Computed values

| Compound | Symmetry | Case | Method | Remark | Result |
|---|---|---|---|---|---|
| SiC | P63mc | Sc on Si's site at the C core of the Frank partial of vacancy type, 4H polytype, Burgers vector 1/4[0001], line along ⟨11-20⟩, fault plane (0001), lowest core structure found, one defect per 12.3 Å of line | dielectric-dependent r²SCAN hybrid on r²SCAN geometries | the same calculation in r2SCAN missed its lab check in Si; the clean core has a lower form, which was corrected for | binding energy to the dislocation (positive if they attract, charge -1) 2.46 eV |
| ZnSe (zinc(II) selenide) | F-43m, No. 216 | Na_Zn at the Se core of the 30° Shockley partial dislocation, b = (1/6)⟨112⟩, line along ⟨110⟩, gliding on (111), most stable core structure found, 16.0 Å of dislocation line per defect | dielectric-dependent r²SCAN hybrid on r²SCAN geometries | the same calculation in r2SCAN missed its lab check in Si; the core shifts or is rebuilt, so it depends on the defects' spacing; includes the potential of a charged line, which depends on the cell | binding energy to the dislocation (positive if they attract, Fermi level at mid-gap, charge +1 at the core and -1 in the bulk) 0.56 eV |
| C (carbon) | Fd-3m, No. 227 | Ge_C at the 30° Shockley partial, Burgers vector 1/6⟨112⟩, line along ⟨110⟩, glide plane (111), core structure: glide set, with its core atoms paired along the line, one defect per 10.1 Å of line | r2SCAN meta-GGA | this method missed its lab check in Si | binding energy to the dislocation (positive if they attract, Fermi level 0.07 eV above the valence band) 2.10 eV; binding energy to the dislocation (positive if they attract, Fermi level 4.16 eV above the valence band) 3.19 eV |
| Au (gold) | Fm-3m, No. 225 | interstitial gold atom at the 1/2⟨110⟩ edge dislocation, 1/2⟨110⟩(111) slip system, dislocation line along ⟨112⟩, one defect every 10.0 Å along the dislocation | RPBE on PBEsol geometries | the same calculation in r2SCAN missed its lab check in other metals; may not be converged with the cell's size | binding energy to the dislocation (positive if they attract) 1.74 eV |
| Ge (germanium) | Fd-3m, No. 227 | undissociated screw dislocation with interstitial Co at its core,, Burgers vector 1/2⟨110⟩, line along ⟨110⟩, core structure: glide set, reconstructed with a double period, one defect per 16.1 Å of line | r2SCAN meta-GGA | this method missed its lab check in Si | binding energy to the dislocation (positive if they attract, Fermi level 0.05 eV above the valence band) 0.72 eV; binding energy to the dislocation (positive if they attract, Fermi level 0.15 eV above the valence band) 0.82 eV |
| InP (indium(III) phosphide) | F-43m, No. 216 | V_In at the P core of the 30° Shockley partial dislocation, Burgers vector 1/6⟨112⟩, line along ⟨110⟩, glide plane (111), core structure: glide set, with its core atoms paired along the line, one defect per 16.7 Å of line | HSE06 on r²SCAN geometries | the same calculation in r2SCAN missed its lab check in Si; includes the potential of a charged line, which depends on the cell; a neighbour fills the vacancy at the core or in the bulk | binding energy to the dislocation (positive if they attract, charge +1) 0.96 eV; binding energy to the dislocation (positive if they attract, charge -3) 1.16 eV |
| GaP (gallium(III) phosphide) | F-43m, No. 216 | substitutional C on the P site at the P-core 30° Shockley partial, Burgers vector 1/6⟨112⟩, line along ⟨110⟩, glide plane (111), core structure: glide set, with its core atoms paired along the line, one defect per 15.4 Å of line | HSE06 on r²SCAN geometries | the same calculation in r2SCAN missed its lab check in Si; includes the potential of a charged line, which depends on the cell | binding energy to the dislocation (positive if they attract, charge -1) 0.51 eV |
| AlAs (aluminium arsenide) | F-43m, No. 216 | substitutional Zn on the Al site at the Al-core 30° Shockley partial, Burgers vector 1/6⟨112⟩, line along ⟨110⟩, glide plane (111), core structure: glide set, with its core atoms paired along the line, one defect per 16.1 Å of line | HSE06 on r²SCAN geometries | the same calculation in r2SCAN missed its lab check in Si; includes the potential of a charged line, which depends on the cell | binding energy to the dislocation (positive if they attract, Fermi level at mid-gap, charge +1 at the core and -1 in the bulk) 0.81 eV; binding energy to the dislocation (positive if they attract, charge -1) -0.01 eV |
| GaSb (gallium(III) antimonide) | F-43m, No. 216 | substitutional Zn on the Ga site at the Ga-core 90° Shockley partial, Burgers vector 1/6⟨112⟩, line along ⟨110⟩, glide plane (111), core structure: glide set, with the double-period reconstruction, one defect per 17.3 Å of line | HSE06 on r²SCAN geometries | the same calculation in r2SCAN missed its lab check in Si; includes the potential of a charged line, which depends on the cell; an electronic state is unsure | binding energy to the dislocation (positive if they attract, Fermi level 0.1 eV above the valence band) 0.44 eV; binding energy to the dislocation (positive if they attract, Fermi level 0.68 eV above the valence band) -0.04 eV |
| Ta (tantalum metal) | Im-3m, No. 229 | substitutional Mo on the Ta site at the 1/2⟨111⟩ screw dislocation, b = 1/2⟨111⟩, line direction ⟨111⟩, defect spacing of 8.5 Å along the line | r²SCAN on PBEsol geometries | this method missed its lab check; only the best place tried, as it's hardly bound or is repelled | binding energy to the dislocation (positive if they attract) 0.00 eV |
| W | Im-3m | Ga on W's site at the 1/2⟨111⟩ 71° mixed dislocation, Burgers vector 1/2⟨111⟩, line along ⟨111⟩, glide plane (110), one defect per 8.2 Å of line | RPBE on PBEsol geometries | the same calculation in r2SCAN missed its lab check | binding energy to the dislocation (positive if they attract) 0.85 eV |
| Si | Fd-3m | Pt on Si's site at the 90° Shockley partial, Burgers vector 1/6⟨112⟩, line along ⟨110⟩, glide plane (111), core structure: glide set, with the single-period reconstruction, one defect per 15.4 Å of line | HSE06 on r²SCAN geometries | the same calculation in r2SCAN missed its lab check | binding energy to the dislocation (positive if they attract, Fermi level 0.1 eV above the valence band) 1.41 eV; binding energy to the dislocation (positive if they attract, Fermi level 0.98 eV above the valence band) 1.66 eV |